Calculations on Sn$_{5}$S$_{6}$Te$_{4}$ in P3m1 (biaxial ε$_{∥}$ = -0.8%, (0001) plane) with r2SCAN+D3(BJ) yield a perpendicular strain ε$_{⊥}$ along the (0001) normal of 0.811 %.
With r2SCAN, we obtain for TaNbMo$_{12}$ in R$\bar{3}$ (biaxial ε$_{∥}$ = +0.75%, (0001) plane) a perpendicular strain ε$_{⊥}$ along the (0001) normal of -0.735 %.
With r2SCAN, we obtain for β-berlinite (AlPO$_{4}$) (biaxial ε$_{∥}$ = +1%, (0001) plane) a perpendicular strain ε$_{⊥}$ along the (0001) normal of -1.277 %.
With r2SCAN, we obtain for MgZn6S6Se in R3m (-1% biaxial strain in the (0001) plane) a perpendicular strain ε$_{⊥}$ along the (0001) normal of 0.654 %.
With r2SCAN, we obtain for Ga$_{4}$In$_{3}$P$_{5}$As$_{2}$ in R3m (biaxial ε$_{∥}$ = +1.5%, (0001) plane) a perpendicular strain ε$_{⊥}$ along the (0001) normal of -0.727 %.
Calculations on Hg5ZnSe5Te in P3 (+2% biaxial strain in the (0001) plane) with r2SCAN yield a perpendicular strain ε$_{⊥}$ along the (0001) normal of -1.565 %.
With r2SCAN, we obtain for Sn4Ge5Si5 in R3m (-1% biaxial strain in the (0001) plane) a perpendicular strain ε$_{⊥}$ along the (0001) normal of 0.413 %.
Calculations on TiVSn$_{2}$S$_{8}$ in P$\bar{3}$m1 (biaxial ε$_{∥}$ = -1.2%, (0001) plane) with rVV10 yield a perpendicular strain ε$_{⊥}$ along the (0001) normal of 1.040 %.
With r2SCAN, we obtain for In$_{2}$Ga$_{2}$PSb$_{3}$ in P3m1 (biaxial ε$_{∥}$ = -1.6%, (0001) plane) a perpendicular strain ε$_{⊥}$ along the (0001) normal of 0.735 %.
With HSE06, we obtain for Ca$_{2}$AuO$_{2}$Cl in R$\bar{3}$m (biaxial ε$_{∥}$ = +2%, (0001) plane) a perpendicular strain ε$_{⊥}$ along the (0001) normal of -1.228 %.
With r2SCAN+D3(BJ), we obtain for Zr3S2Se2Te2 in P-3m1 (+1% biaxial strain in the (0001) plane) a perpendicular strain ε$_{⊥}$ along the (0001) normal of -0.534 %.
Calculations on Co$_{2}$Ga$_{2}$Ge in P$\bar{3}$m1 (biaxial ε$_{∥}$ = -1%, (0001) plane) with r2SCAN yield a perpendicular strain ε$_{⊥}$ along the (0001) normal of 0.659 %.
Calculations on Mn$_{2}$Rh$_{3}$Sb in P$\bar{3}$m1 (biaxial ε$_{∥}$ = +3%, (0001) plane) with PBEsol yield a perpendicular strain ε$_{⊥}$ along the (0001) normal of -1.924 %.
Calculations on Al$_{2}$B$_{3}$P$_{4}$As in R3m (biaxial ε$_{∥}$ = -1%, (0001) plane) with r2SCAN yield a perpendicular strain ε$_{⊥}$ along the (0001) normal of 0.331 %.
Calculations on Ba2CoB2O6 in R-3m (+1.2% biaxial strain in the (0001) plane) with r2SCAN yield a perpendicular strain ε$_{⊥}$ along the (0001) normal of -1.053 %.
Calculations on CeRhIn in P-62m (+1.5% biaxial strain in the (0001) plane) with r2SCAN yield a perpendicular strain ε$_{⊥}$ along the (0001) normal of -1.936 %.
With r2SCAN, we obtain for Ni7Sn in P-6m2 (-2.4% biaxial strain in the (0001) plane) a perpendicular strain ε$_{⊥}$ along the (0001) normal of 1.817 %.
With r2SCAN, we obtain for Ba$_{2}$PtCuSb$_{2}$ in P$\bar{6}$m2 (biaxial ε$_{∥}$ = +3%, (0001) plane) a perpendicular strain ε$_{⊥}$ along the (0001) normal of -2.039 %.
With r2SCAN+rVV10, we obtain for GeSb4S7 in P-3m1 (+0.75% biaxial strain in the (0001) plane) a perpendicular strain ε$_{⊥}$ along the (0001) normal of -0.682 %.
With r2SCAN, we obtain for Sn$_{3}$Si$_{2}$ in R$\bar{3}$m (biaxial ε$_{∥}$ = -1%, (0001) plane) a perpendicular strain ε$_{⊥}$ along the (0001) normal of 0.467 %.
Calculations on Ga$_{5}$AlN$_{3}$As$_{3}$ in P3m1 (biaxial ε$_{∥}$ = -1.2%, (0001) plane) with r2SCAN yield a perpendicular strain ε$_{⊥}$ along the (0001) normal of 0.614 %.
With r2SCAN, we obtain for V8Ga4BC3 in R3m (-0.8% biaxial strain in the (0001) plane) a perpendicular strain ε$_{⊥}$ along the (0001) normal of 0.534 %.
With HSE06+D3, we obtain for SiCl$_{3}$ in R$\bar{3}$ (biaxial ε$_{∥}$ = -0.8%, (0001) plane) a perpendicular strain ε$_{⊥}$ along the (0001) normal of 0.071 %.
With r2SCAN+D3(BJ), we obtain for TiWS$_{2}$Se$_{2}$ in P$\bar{3}$m1 (biaxial ε$_{∥}$ = +0.5%, (0001) plane) a perpendicular strain ε$_{⊥}$ along the (0001) normal of -0.167 %.